First-principles data

Ca5Al6O14 [Cmc21] by HSE06 -> free path beyond which half of the heat is carried at 300 K by the Boltzmann equation in HSE06 24.1 nm, share of the heat-carrying phonons' scattering that is by four-phonon collisions at 300 K by the Boltzmann equation in HSE06 15.0 %
NaLa2BiTeSe [P-3m1, trigonal] by rev-vdW-DF2 -> magnetic moment 0.0 μB/atom
Ge4Se3 (0001) [P-31m, trigonal] by r2SCAN -> work function 5.5 eV
GeSiC2 [Pmc21], (010) surface by r2SCAN -> surface energy 2.2 J/m2
ThCr2Si2-type BaPd2As2 by LDA -> formation energy -0.8 eV/atom
ZnBe3Se4 [P-43m, cubic], temperature: 300 by Boltzmann equation in PET-MAD, on a structure that the potential relaxed and DFT didn't -> mean lattice thermal conductivity at 300 K by the Boltzmann equation in a learned potential 31.29 W/(m K), lattice thermal conductivity in its best direction at 300 K by the Boltzmann equation in a learned potential 31.29 W/(m K), lattice thermal conductivity in its worst direction at 300 K by the Boltzmann equation in a learned potential 31.29 W/(m K), ratio of the best direction's lattice thermal conductivity to the worst's at 300 K by the Boltzmann equation in a learned potential 1.00, mean lattice thermal conductivity with one isotope of each element at 300 K by the Boltzmann equation in a learned potential 36.02 W/(m K), mean width of the phonons, as a share of their frequency, at 300 K by the Boltzmann equation in a learned potential 0.47 %
AlGe3O8 [Immm] by G0W0 from r2SCAN -> narrowing of the bands at the Fermi level by G0W0 from r2SCAN 1 %, occupied bandwidth by G0W0 from r2SCAN 10.41 eV, quasiparticle weight Z at the Fermi level by G0W0 from r2SCAN 0.42
cuprous sulfate (Cu2SO4) [Fddd, orthorhombic] by r2SCAN+U -> bulk modulus 64 GPa
PtAlGe [F-43m], spin-orbit: if heavy by the bands' velocities (r2SCAN, with PBEsol's spin-orbit correction) -> plasma energy in r2SCAN, with any correction for spin-orbit coupling 6.32 eV
Sc3S4 [Cmmm, orthorhombic] by r2SCAN -> logarithmic mean energy of the phonons that couple in r2SCAN 26.3 meV, product of λ and the phonons' mean square energy in r2SCAN 191 meV²
sulvanite-type copper tantalum selenide by r2SCAN -> magnetic moment 0.0 μB/atom
WZ indium(III) phosphide by r2SCAN+rVV10 -> shear modulus 33 GPa, Young's modulus 86 GPa [expt.: InP (F-43m): shear modulus = 34 GPa; InP (zincblende, F-43m): Young's modulus = 92 GPa (single crystal, 300 K, any direction within (111) plane, derived from measured elastic constants, ultrasound velocity)]